Computed values

When In3GeN (space group Pm-3m) (at p = 12 GPa) is calculated with LDA, the density of electronic states g(E) within roughly 0.2 eV on either side of the Fermi level is 0.192 states/eV per atom.
We ran r²SCAN on FePtPd3Mn3 (space group Pmm2) (remark: not the ground state) and found that its density of electronic states g(E) within roughly 0.2 eV on either side of the Fermi level is 0.548 states/eV per atom, its spin polarization near the Fermi level is -47.92 % and its maximum local spin moment is 4.085 μB.
We ran GGA-PBEsol on GaAuTe2 (space group R-3m) and found that its density of electronic states g(E) within roughly 0.2 eV on either side of the Fermi level is 0.487 states/eV per atom and its average Fermi velocity is 8.871 10⁵ m/s.
When Sc5Ag4Zn (space group P4/mmm) (-4.5% uniaxial strain along [110], other dimensions held) is calculated with r²SCAN+SOC, the density of electronic states g(E) within roughly 0.2 eV on either side of the Fermi level is 0.714 states/eV per atom.
We ran r²SCAN on Zr3Ru2Cu (space group Cmmm) and found that its density of electronic states g(E) within roughly 0.2 eV on either side of the Fermi level is 0.596 states/eV per atom.
We ran PBEsol+SOC on SrRu2Ga2 (space group I4/mmm) and found that its density of electronic states g(E) within roughly 0.2 eV on either side of the Fermi level is 1.066 states/eV per atom.
We ran PBEsol+SOC on VZnGa (space group P63/mmc) and found that its density of electronic states g(E) within roughly 0.2 eV on either side of the Fermi level is 0.625 states/eV per atom, its maximum local spin moment is 0.940 μB and its maximum magnitude of the site-projected orbital moment is 0.013 μB.
We ran PBEsol+SOC on Fe4CoPd2Ni (space group P4/mmm) and found that its density of electronic states g(E) within roughly 0.2 eV on either side of the Fermi level is 0.819 states/eV per atom, its maximum local spin moment is 2.687 μB and its maximum magnitude of the site-projected orbital moment is 0.058 μB.
When Y2W (space group I4/mmm) (at p = 4 GPa) is calculated with r²SCAN, the density of electronic states g(E) within roughly 0.2 eV on either side of the Fermi level is 1.368 states/eV per atom and the average Fermi velocity is 3.576 10⁵ m/s.
We ran GGA-PBEsol on CdHgZnTe3 (space group I4mm) (at p = 1 GPa) and found that its density of electronic states g(E) within roughly 0.2 eV on either side of the Fermi level is 0.452 states/eV per atom.
When Ba2SrMnO6 (space group Fm-3m) is calculated with r²SCAN, the density of electronic states g(E) within roughly 0.2 eV on either side of the Fermi level is 0.929 states/eV per atom, the spin polarization near the Fermi level is 99.53 % and the maximum local spin moment is 2.284 μB.
We ran r²SCAN on Cr4Zn2CN (space group P-3m1) and found that its density of electronic states g(E) within roughly 0.2 eV on either side of the Fermi level is 0.750 states/eV per atom, its Poisson's ratio (Voigt–Reuss–Hill average) is 0.239, its longitudinal acoustic velocity (polycrystalline average) is 7.070 km s⁻¹, its speed of sound (shear waves, polycrystal) is 4.142 km s⁻¹ and its ΘD (elastic) is 619.0 K.
We ran HSE on Ti5Al2C3 (space group R-3m) (+2% uniaxial strain along [11-20], other dimensions held) and found that its density of electronic states g(E) within roughly 0.2 eV on either side of the Fermi level is 0.228 states/eV per atom, its energy difference ΔE with respect to the unstrained lattice is 5.887 meV atom⁻¹ and its uniaxial normal stress (compression negative) is 7.106 GPa.
When VCo4Al3 (space group P4/mmm) is calculated with WC, the density of electronic states g(E) within roughly 0.2 eV on either side of the Fermi level is 0.674 states/eV per atom, the spin polarization near the Fermi level is 50.74 % and the maximum local spin moment is 0.674 μB.
When NbHfSTe3 (space group P3m1) is calculated with optPBE-vdW, the density of electronic states g(E) within roughly 0.2 eV on either side of the Fermi level is 0.719 states/eV per atom.
We ran AM05 on MnFe2PtPd2 (space group P2/m) (remark: not the ground state) and found that its density of electronic states g(E) within roughly 0.2 eV on either side of the Fermi level is 0.687 states/eV per atom, its spin polarization near the Fermi level is -46.44 % and its maximum local spin moment is 3.510 μB.
We ran HSE on D022 NbAl3 (+2% (110) biaxial strain, out-of-plane dimension fixed) and found that its density of electronic states g(E) within roughly 0.2 eV on either side of the Fermi level is 0.123 states/eV per atom, its energy difference ΔE with respect to the unstrained lattice is 13.51 meV atom⁻¹ and its average in-plane stress (σxx + σyy)/2 (tensile > 0) is 6.550 GPa.
When Ti2ZrRuN4 (space group P-6m2) (at 9 GPa) is calculated with optB88-vdW, the density of electronic states g(E) within roughly 0.2 eV on either side of the Fermi level is 0.657 states/eV per atom.
When WAl3 (space group I4/mmm) is calculated with mBEEF, the density of electronic states g(E) within roughly 0.2 eV on either side of the Fermi level is 0.676 states/eV per atom and the average Fermi velocity is 3.831 10⁵ m/s.
When YPtAlGe (space group Cmcm) ((001)-plane biaxial strain: -3%) is calculated with r²SCAN, the density of electronic states g(E) within roughly 0.2 eV on either side of the Fermi level is 0.409 states/eV per atom.
When RhNiCu5 (space group Cm) is calculated with GGA-PBEsol, the density of electronic states g(E) within roughly 0.2 eV on either side of the Fermi level is 0.676 states/eV per atom, the spin polarization near the Fermi level is -1.19 % and the maximum local spin moment is 0.189 μB.
When InBi (space group P4/nmm) ((110)-plane biaxial strain: +1.6%) is calculated with r²SCAN+D3(BJ) (remark: doubtful: the k-mesh, or the interpolation on it, may be too coarse), the density of electronic states g(E) within roughly 0.2 eV on either side of the Fermi level is 0.236 states/eV per atom and the average Fermi velocity is 5.800 10⁵ m/s.
We ran r²SCAN on TaNb3Mo3Al (space group R3) ((11-20)-plane biaxial strain: -0.75%) and found that its density of electronic states g(E) within roughly 0.2 eV on either side of the Fermi level is 0.576 states/eV per atom, its energy difference ΔE with respect to the unstrained lattice is 2.237 meV atom⁻¹ and its average in-plane stress (σxx + σyy)/2 (tensile > 0) is -2.604 GPa.
When LiBa2RuO6 (space group Fm-3m) is calculated with WC, the density of electronic states g(E) within roughly 0.2 eV on either side of the Fermi level is 0.542 states/eV per atom.
When Ir5Ni3 (space group I-4m2) ((001)-plane biaxial strain: -2.4%) is calculated with GGA-PBEsol, the density of electronic states g(E) within roughly 0.2 eV on either side of the Fermi level is 1.462 states/eV per atom, the energy difference ΔE with respect to the unstrained lattice is 22.90 meV atom⁻¹ and the average in-plane stress (σxx + σyy)/2 (tensile > 0) is -12.60 GPa.
When hR24-WB3 (space group R-3m) is calculated with rVV10, the density of electronic states g(E) within roughly 0.2 eV on either side of the Fermi level is 0.098 states/eV per atom.
We ran r²SCAN on TiFe2Zn (space group P4/mmm) (remark: doubtful) and found that its density of electronic states g(E) within roughly 0.2 eV on either side of the Fermi level is 0.671 states/eV per atom, its average Fermi velocity is 2.854 10⁵ m/s, its spin polarization near the Fermi level is -58.28 % and its maximum local spin moment is 2.417 μB.
When BiTe (space group Fm-3m) ((001)-plane biaxial strain: -1.5%) is calculated with OFR2, the density of electronic states g(E) within roughly 0.2 eV on either side of the Fermi level is 0.759 states/eV per atom, the average Fermi velocity is 11.80 10⁵ m/s, the energy difference ΔE with respect to the unstrained lattice is 6.964 meV atom⁻¹ and the average in-plane stress (σxx + σyy)/2 (tensile > 0) is -2.287 GPa.
We ran HSE on Sn4ZnTe5 (space group I4) and found that its density of electronic states g(E) within roughly 0.2 eV on either side of the Fermi level is 0.083 states/eV per atom.
We ran r²SCAN on Fe6BP2 (space group P-62m) (FM) and found that its density of electronic states g(E) within roughly 0.2 eV on either side of the Fermi level is 0.553 states/eV per atom, its spin polarization near the Fermi level is -49.87 % and its maximum local spin moment is 2.398 μB.
We ran LDA on Sr2Pt4Si3 (space group I-4m2) and found that its density of electronic states g(E) within roughly 0.2 eV on either side of the Fermi level is 0.595 states/eV per atom.
When HfZrCdC (space group Amm2) (shear strain of +2.25% between the [100] and [010] directions) is calculated with GGA-PBEsol, the density of electronic states g(E) within roughly 0.2 eV on either side of the Fermi level is 0.376 states/eV per atom, the energy difference ΔE with respect to the unstrained lattice is 2.541 meV atom⁻¹ and the stress in shear is 2.177 GPa.